First-principles data

| Crystal | Symmetry | Case | Method | Formation enthalpy [eV per atom] | observed |
|---|---|---|---|---|---|
| Ca₃Sb₂ | I-4, no. 82 | no spin | r2SCAN+rVV10 | -1.13 | Ca3Sb2 (phase not stated): formation enthalpy = -174 kcal/mol (298 K) |